[PBEsol (partly with r2SCAN force constants) + T-matrix and Boltzmann transport] 3C-SiC (F-43m), Er on the Si site, q = -1, n_def = 1 × 10²⁰ cm⁻³, no scattering by free carriers (remark: the same calculation in r2SCAN missed its lab check on dopants that give free carriers; the defect's scattering is probably a little low; from a small supercell, whose images affect the defect strongly): lattice thermal conductivity at 300 K with defect scattering from force-constant changes only = 235 W/mK